Calculated properties

Task: estimate the transition-state theory on HSE06-D3(BJ)//r²SCAN+rVV10 with a ωB97M-V cluster correction result for the reaction O-H* + SiH3(NiPr2) → O-SiH2(NiPr2)* + H2 (first ligand exchange) on SiO2 (amorphous, OH coverage 4.1 nm⁻²) (cell area 1.45 nm²) (remark: r2SCAN+rVV10 missed its lab check on barriers; one patch of a glass that a learned potential made).
Answer: log10 of the rate constant of crossing the barrier in s⁻¹ (from the adsorbed state, 100 °C) -9.8, log10 of the rate constant of crossing the barrier in s⁻¹ (from the adsorbed state, 200 °C) -5.1, log10 of the rate constant of crossing the barrier in s⁻¹ (from the adsorbed state, 300 °C) -2.0 and log10 of the rate constant of crossing the barrier in s⁻¹ (from the adsorbed state, 400 °C) 0.1